With PBE+D3(BJ), we obtain for Na2Cl3 [R-3c] an average DOS within approximately ±0.2 eV of the Fermi level of 0.780 states/eV per atom.